Simulation summary

With GGA-PBEsol, we obtain for Al3AsGaPSb2 (space group Cm, No. 8) a computed VBM–CBM gap of 0.4 eV. With GGA-PBEsol, we obtain for H substituting for O in Ba3OSi (space group Imma, No. 74) (1 out of 6) a substitution energy of 4.9 eV. With r²SCAN, we obtain for Na substituting for Pt in VPt3 (space group Pm-3m) (1 in 24) an a of 3.903 Å, an average bond length at the dopant site (12 nearest neighbors) of 2.777 Å and a change in average atomic volume of 0.347 %. Calculations on a neutral missing Ni atom (next to 3 Al, 2 Ge and 8 Ni) in AlGeNi4 (space group Pmc21, No. 26) (periodic cell with 24 atoms) with TM yield a near-Fermi-level density of states (DOS, window half-width ≈ 0.4 eV) of 0.540 states/eV per atom. Calculations on Au substituting for Rh in V7Rh (space group Im-3m) (1 in 4) with r2SCAN+rVV10+SOC yield a substitution energy of 1.1 eV. Calculations on the (100) surface of Pt2NiZn (space group I4/mmm) (7.8 Å film) with AM05 yield a near-Fermi-level density of states (DOS, window half-width ≈ 0.2 eV) of 1.083 states/eV per atom, a spin polarization near EF of -42.69 % and a maximum local spin moment of 0.675 μB. Calculations on a Ba2Bi2Mg(100) slab (space group Cmc21, No. 36) (5.0 Å slab) with HSE yield an E_vac − E_VBM of 3.0 eV. Calculations on Ta substituting for Si (site 3 of 4) in C3HfSi2 (space group P3m1, No. 156) (1 out of 16) with HSE (remark: doubtful: it includes the strain energy of another functional's geometry) yield a substitution energy of 1.5 eV. With r²SCAN, we obtain for the (001) surface of Ca8Y (space group I4/mmm) (10.9 Å film) a work function Φ of 2.8 eV. Calculations on a (001)-oriented film of manganese disilicide (MnSi2) (~15 Å thick, outermost Si replaced by Au) with WC yield a net magnetic moment μ of 0.4 μ_B/atom. Calculations on an As2HfTi2Zr(100) slab (space group I4mm, No. 107) (7.5 Å slab) with HISS yield a near-Fermi-level density of states (DOS, window half-width ≈ 0.2 eV) of 0.644 states/eV per atom. Calculations on a Ba2MgSr(110) slab (space group P4/mmm, No. 123) (9.2 Å slab) with MS0 (remark: doubtful) yield a near-Fermi-level density of states (DOS, window half-width ≈ 0.2 eV) of 1.347 states/eV per atom.